Computed values

crystal & symmetry & case & functional & remark & E_surf [J/m2] \\
\hline
HfZrCoNi(110) surface & Amm2 & 7.6 Å film & r²SCAN & - & 1.97 \\
Ga₅PAs₃Sb(112̄0) surface & R3m & 4.0 Å film & PET-OMat-S (machine-learned potential) & - & 0.41 \\
WCo₅(101̄0) surface & P6̄2m & 3.8 Å film & EAM (force field) & - & 2.09 \\
Pt₂AuZn₇(112̄0) surface & P3m1 & 4.3 Å film & vdW-DF3-opt1 & doubtful: it includes the strain energy of another functional's geometry & 1.00 \\